* orthorhombic NiMg2O3 (Immm), under uniaxial strain of -1.5% in the [100] direction: r2SCAN+rVV10 magnetization M 0.00 μ_B/atom
* trigonal Mn2OSe (P3m1), at 1 GPa: DFT-LDA magnetization M 0.68 μ_B/atom